DFT results

Task: estimate the r2SCAN+DMFT at 600 K with no U on the anions result for Ni5Se4O12Br2 (space group P-1, No. 2).
Answer: solar absorptance of a 200 nm film by DMFT 0.1 %, absorption coefficient at 633 nm by DMFT 0.0 per μm and reflectance at 633 nm by DMFT 12 %